Simulation summary

## EuGdH4 (europium gadolinium hydride) (space group P4/mmm)
r2SCAN results
Eu 5d partial density of states at the Fermi level per eV per Eu atom: 0.43
Eu 4f partial density of states at the Fermi level per eV per Eu atom: 1.00
Gd 5d partial density of states at the Fermi level per eV per Gd atom: 0.62
Gd 4f partial density of states at the Fermi level per eV per Gd atom: 0.015
H 1s partial density of states at the Fermi level per eV per H atom: 0.011

## Zn2SnSe4 (zinc tin selenide) (space group I-4)
r2SCAN+rVV10 results
ratio of bulk modulus to shear modulus: 1.79
longitudinal wave speed cL: 3.75 km s⁻¹
shear wave velocity: 2.12 km s⁻¹
Debye-averaged speed of sound: 2.36 km s⁻¹
Debye temperature (ΘD): 240 K
minimum lattice thermal conductivity κ_min: 0.52 W/(m K)